First-principles data

[r2SCAN meta-GGA] amorphous InGaZnO4 of low density (5.24 g/cm³), In atom (bonded to 4 O; to 5 O without the defect; 2.39 Å from the defect) at an O vacancy (charge +2; the missing O was bonded to 2 In and 2 Zn; nearest metals In at 2.4 Å, Zn at 2.4 Å, Zn at 2.5 Å, In at 2.7 Å and Ga at 3.4 Å) (remark: such values missed their lab check, which had only other elements; a learned potential made the glass): quadrupole coupling C_Q of ¹¹⁵In = -253 MHz, field-gradient asymmetry η = 0.63
[ωB97M-V//r²SCAN+rVV10] amorphous TiO2 with 4.1 OH per nm², reaction [C5H7O2]* + HfCl4 → Cl* + [C5H7O2]HfCl3* at a full inhibitor layer of acetylacetone (enol) (bound by Hacac + OH* → C5H7O2* + H2O; 2.0 per nm²), 1.46 nm² cell (remark: not checked against measurements; a higher saddle may lie on the way; one patch of a glass that a learned potential made): transition-state energy (relative to the separated reactants) = -0.87 eV, activation barrier (from the adsorbed state) = 1.24 eV
[ωB97M-V//PBE0-D3(BJ)] gas-phase reaction PH2(NiPr2) → PH2(NHiPr) + propene (remark: not checked against measurements): activation enthalpy at 298 K (one step) = 282.4 kJ/mol, Gibbs energy of activation at 298 K and 1 bar (one step) = 282 kJ/mol, Gibbs energy of activation at 500 K and 1 bar (one step) = 281 kJ/mol, Gibbs energy of activation at 700 K and 1 bar (one step) = 280 kJ/mol
[r²SCAN + a Boltzmann size-effect model] full-Heusler Au2ScAl, (111) top surface, current along [10-1], single crystal with fully diffuse surfaces (remark: not checked against measurements; its bulk resistivity comes from a calculation that missed its lab check; the phonons aren't converged; the lattice has imaginary phonons at 295 K in one or more functionals): thin-film resistivity at 295 K (5 nm thick) = 55.8 μΩ cm, thin-film resistivity at 295 K (10 nm thick) = 48.6 μΩ cm, thin-film resistivity at 295 K (20 nm thick) = 45.3 μΩ cm
[r²SCAN on r²SCAN+rVV10 geometries] Ir(111) (clean surface), C atom (in C6H5CoO; bonded to H, 2 C and Co; one of 5 alike) of the adsorbed product of the step CoCp(CO)2 → Co(C5H5)(CO)* + CO*, coverage 0.98 per nm² (remark: the product may have lower forms): Bader charge of C (ground state) = -0.07 e, Bader charge of C (with the core hole, counting its charge) = -1.25 e, adsorbate's gain of Bader electrons with the core hole (which overstates the charge transfer) = 0.82, range of the initial-state C 1s shifts over the like atoms (highest less lowest) = 0.19 eV
[DFT (PBEsol)] tantalum nitride (TaN) in Fm-3m, No. 225, random substitution of tantalum by aluminum, 12.0 per 100 lattice sites, or 24% of the Ta sites (remark: the perfect host distorts too): density of states at the Fermi level = 0.26 states/(eV atom)
[r2SCAN meta-GGA] Σ29 (423)[11-2] symmetric tilt grain boundary in fluorite NiSi2 (remark: not checked against measurements): grain boundary energy = 1.02 J/m², excess volume per area = 0.40 Å
[DD-RSH-CAM] t-hafnium oxide, B_i center (remark: this charge state isn't settled): distance from the B atom to its nearest neighbour, O (charge +3) = 1.47 Å, distance from the B atom to its nearest neighbour, O (charge -3) = 1.44 Å
[RPBE//rev-vdW-DF2] the reaction H2* → 2 H* on Rh(111) precovered with 2.5 (Cp) per nm², 1.57 nm² cell (remark: an adsorbed state may be short-lived; the reactant is unbound in this method, so this means little; the top lies below the separated reactants or products): activation barrier from the adsorbed reactant = -0.05 eV
[TASK] a Si vacancy near the interface of SiO2 on 4H-SiC(11-20), 2.3 Å into the 4H-SiC from interface 1 (remark: one site in one model; the defect moves or rebonds away from this site; a broken-symmetry spin state; the same calculation in HSE06 missed its lab check): transition level above valence band of 4H-SiC (+1/0) = 1.69 eV, transition level above valence band of 4H-SiC (0/-1) = 2.21 eV
[r²SCAN+rVV10] α-phase Al2O3(0001) surface after hydroxylation, with an areal density of bridging OH of 15.3 nm⁻², reaction O-H* + SiH3(NiPr2) → O-SiH3* + HNiPr2 (first ligand exchange), 1.37 nm² cell: length of the new Si-O bond in the product = 1.62 Å
[harmonic transition-state theory on optB88-vdW//rev-vdW-DF2] the reaction SiH2OH* → SiHOH* + H* on Ru(10-11) (remark: the same calculation in rev-vdW-DF2 missed its lab check on barriers; the barrier may be far too high, as the path may not begin at the reactant's lowest pose): log10 of the forward rate constant in s⁻¹ (200 °C) = 7.7, log10 of the forward rate constant in s⁻¹ (300 °C) = 8.6, log10 of the forward rate constant in s⁻¹ (400 °C) = 9.1, log10 of the backward rate constant in s⁻¹ (300 °C, per site at unit coverages) = 6.0
[r²SCAN-D4/SMD//B3LYP-D4 with no outer waters] aqueous conversion of [In(C6H4O2)2(H2O)2]⁻ (octahedral, singlet, ligand bound by 4 phenolic O) to [In(C6H4O2)(C6H5O2)(OH)(H2O)2]⁻ (octahedral, singlet, ligand bound by 3 phenolic O, protonated at phenolic O), balanced by liquid water; ligand, in any protonation state: catecholate (remark: not checked against measurements): standard Gibbs energy change at 25 °C = 22.2 kJ/mol
[RPBE//rev-vdW-DF2] the reaction CCHCC* → CHC* + C2* on Si-terminated PtSi(011) (axes b < a < c): activation barrier from the adsorbed reactant = 2.03 eV
[harmonic transition-state theory on RPBE//rev-vdW-DF2] reaction Al(CH3CH(CH2)CH3)2(Me-amd)* → Al(CH3CH(CH2)CH3)2* + Me-amd* on Al-terminated RuAl(100), Me-amd: N,N'-dimethylacetamidinate (remark: no saddle was found on the path; the reactant is unbound in this method, so this means little): log10 of the forward rate constant in s⁻¹ (200 °C) = 13.0, log10 of the forward rate constant in s⁻¹ (300 °C) = 13.1, log10 of the forward rate constant in s⁻¹ (400 °C) = 13.1
[r2SCAN meta-GGA] polar orthorhombic Hf0.5Zr0.5O2 (space group 29) with cation-site Ni at 6.25% and compensating O vacancies on 3.12% of the O sublattice, stress-free, one quasi-random Hf15Zr15Ni2O62 cell, single domain, axis 1 the long one and 3 along the polarization as counted from fluorite (remark: not checked against measurements): piezoelectric constant e33 = -0.76 C/m², piezoelectric constant e31 = -1.07 C/m², piezoelectric constant e32 = -1.19 C/m², piezoelectric constant e15 = -0.11 C/m², piezoelectric constant e24 = 0.67 C/m²